## Y2HfCo2 [Immm]
r²SCAN results
mean Bader charge (Y): 1.46 e
mean Bader charge (Hf): 0.39 e
mean Bader charge (Co): -1.66 e

## MgMn2Fe2(PO4)4 [P1, #1]
r2SCAN+U results
mean Bader charge (Mg): 1.78 e
mean Bader charge (Mn): 1.76 e
mean Bader charge (Fe): 1.79 e
mean Bader charge (P): 3.87 e
mean Bader charge (O): -1.52 e

## Y4Sn2Ge (yttrium tin germanide) [C2/m, #12]
r²SCAN results
mean Bader charge (Y): 1.52 e
mean Bader charge (Sn): -1.92 e
mean Bader charge (Ge): -2.24 e

## C15H13NO2 [P-1, #2]
r2SCAN+rVV10 results
mean Bader charge (C): 0.00 e
mean Bader charge (H): 0.05 e
mean Bader charge (O): -0.51 e
mean Bader charge (N): 0.32 e

## CsLiCeBr5 [C2/c]
r2SCAN+U results
mean Bader charge (Cs): 0.87 e
mean Bader charge (Li): 0.91 e
mean Bader charge (Ce): 2.01 e
mean Bader charge (Br): -0.76 e

## CuFeAlO4 (copper iron aluminum oxide) [P2_1, #4]
r2SCAN+U results
mean Bader charge (Cu): 1.24 e
mean Bader charge (Fe): 1.84 e
mean Bader charge (Al): 2.59 e
mean Bader charge (O): -1.42 e

## PbTm2Se4 [Pnma]
r2SCAN+rVV10 results
mean Bader charge (Pb): 1.06 e
mean Bader charge (Tm): 1.91 e
mean Bader charge (Se): -1.22 e

## SrLaZnGa [F-43m]
r²SCAN results
mean Bader charge (Sr): 1.27 e
mean Bader charge (La): 1.23 e
mean Bader charge (Zn): -0.97 e
mean Bader charge (Ga): -1.53 e

## BaZn2Ge2 [P4/nmm]
r²SCAN results
mean Bader charge (Ba): 1.24 e
mean Bader charge (Zn): 0.10 e
mean Bader charge (Ge): -0.71 e

## CaRuVO6 (calcium ruthenium vanadium oxide) [P-31c, #163]
r²SCAN results
mean Bader charge (Ca): 1.68 e
mean Bader charge (Ru): 2.16 e
mean Bader charge (V): 2.37 e
mean Bader charge (O): -1.03 e

## Hf-Zr-Zn compound HfZrZn2 [P4/mmm, #123]
r²SCAN results
mean Bader charge (Hf): 1.08 e
mean Bader charge (Zr): 1.08 e
mean Bader charge (Zn): -1.08 e

## Cs2PbI3Cl [Immm]
r2SCAN+rVV10 results
mean Bader charge (Cs): 0.85 e
mean Bader charge (Pb): 1.10 e
mean Bader charge (I): -0.69 e
mean Bader charge (Cl): -0.74 e

## K3Ac(BO3)2 [P-3m1, #164]
r²SCAN results
mean Bader charge (K): 0.85 e
mean Bader charge (Ac): 2.32 e
mean Bader charge (B): 2.39 e
mean Bader charge (O): -1.61 e

## Tl2HgPdCl6 [C2/m]
r2SCAN+rVV10 results
mean Bader charge (Tl): 0.78 e
mean Bader charge (Hg): 0.87 e
mean Bader charge (Pd): 0.71 e
mean Bader charge (Cl): -0.52 e

## Ba6Sr2RhPt [Fm-3m]
r²SCAN results
mean Bader charge (Ba): 0.86 e
mean Bader charge (Sr): -0.73 e
mean Bader charge (Rh): -1.92 e
mean Bader charge (Pt): -1.78 e

## RbLiTl2Se2 (rubidium lithium thallium selenide) [Pmc2_1, #26]
r2SCAN+rVV10 results
mean Bader charge (Rb): 0.77 e
mean Bader charge (Li): 0.87 e
mean Bader charge (Tl): 0.41 e
mean Bader charge (Se): -1.23 e

## Ba5Sb2 (barium antimonide) [C2/c, #15]
r2SCAN+rVV10 results
mean Bader charge (Ba): 0.79 e
mean Bader charge (Sb): -1.97 e

## YVSeS3 [P-1, #2]
r2SCAN+rVV10 results
mean Bader charge (Y): 2.01 e
mean Bader charge (V): 1.55 e
mean Bader charge (Se): -0.69 e
mean Bader charge (S): -0.95 e

## Cs6Au2Br3Cl [C2/m, #12]
r2SCAN+rVV10 results
mean Bader charge (Cs): 0.82 e
mean Bader charge (Au): -0.78 e
mean Bader charge (Br): -0.83 e
mean Bader charge (Cl): -0.86 e

## Cr2AsN [Pmmn, #59]
r²SCAN results
mean Bader charge (Cr): 1.23 e
mean Bader charge (As): -0.89 e
mean Bader charge (N): -1.57 e

## ScNi12Sn3 [P4/mmm]
r²SCAN results
mean Bader charge (Sc): 1.51 e
mean Bader charge (Ni): -0.27 e
mean Bader charge (Sn): 0.57 e

## Y-In-Al compound Y3In3Al2 [Cmcm, #63]
r²SCAN results
mean Bader charge (Y): 1.51 e
mean Bader charge (In): -1.39 e
mean Bader charge (Al): -0.17 e

## Sr7CaCoFe7O24 [R3m, #160]
r2SCAN+U results
mean Bader charge (Sr): 1.63 e
mean Bader charge (Ca): 1.65 e
mean Bader charge (Co): 1.63 e
mean Bader charge (Fe): 1.97 e
mean Bader charge (O): -1.19 e

## V12CrSi3 (vanadium chromium silicide) [Pmmm, #47]
r²SCAN results
mean Bader charge (V): 0.44 e
mean Bader charge (Cr): -0.85 e
mean Bader charge (Si): -1.48 e

## Cs2NaLuAt6 [Fm-3m, #225]
r2SCAN+rVV10 results
mean Bader charge (Cs): 0.85 e
mean Bader charge (Na): 0.85 e
mean Bader charge (Lu): 1.85 e
mean Bader charge (At): -0.73 e

## Y-Mg-Al compound YMgAl4 [P-3m1, #164]
r²SCAN results
mean Bader charge (Y): 1.34 e
mean Bader charge (Mg): 1.52 e
mean Bader charge (Al): -0.72 e

## Y4RhTe2S [P2/m]
r2SCAN+rVV10 results
mean Bader charge (Y): 1.70 e
mean Bader charge (Rh): -2.36 e
mean Bader charge (Te): -1.41 e
mean Bader charge (S): -1.63 e

## Rb3Na2CuF9 (rubidium sodium copper fluoride) [P-3m1, #164]
r²SCAN results
mean Bader charge (Rb): 0.91 e
mean Bader charge (Na): 0.90 e
mean Bader charge (Cu): 1.77 e
mean Bader charge (F): -0.70 e

## Li2ZrSe2S [Immm, #71]
r²SCAN results
mean Bader charge (Li): 0.90 e
mean Bader charge (Zr): 2.13 e
mean Bader charge (Se): -1.26 e
mean Bader charge (S): -1.41 e

## W-Ir compound W3Ir5 [Cmmm, #65]
r²SCAN results
mean Bader charge (W): 1.04 e
mean Bader charge (Ir): -0.62 e

## Y6Se5 (yttrium selenide) [C2/m, #12]
r2SCAN+rVV10 results
mean Bader charge (Y): 1.44 e
mean Bader charge (Se): -1.73 e

## Ga6(BO3)5F3 [P6_3/m, #176]
r²SCAN results
mean Bader charge (Ga): 2.09 e
mean Bader charge (B): 2.43 e
mean Bader charge (O): -1.49 e
mean Bader charge (F): -0.76 e